Computed values

According to r²SCAN, MnNi3Ga (Immm) has a Wulff-averaged surface energy of 1.92 J m-2, a Wulff shape flatness of 1.04, an elongation of the Wulff shape of 1.069, a Wulff shape sphericity Ψ of 0.92 and an E_f of a 5 nm nanoparticle of -0.139 eV atom⁻¹.